delafossite ScAgO2 (space group R-3m, #166) | r²SCAN | highest principal lattice thermal conductivity (LTC) at 300 K from an r2SCAN phonon BTE calculation: 27.54 W/mK | lattice thermal conductivity enhancement on isotopic purification at 300 K (r2SCAN): 0.57 %
Sc3SiN (space group Cmcm), (110) surface | r²SCAN | surface energy σ: 1.5 J/m²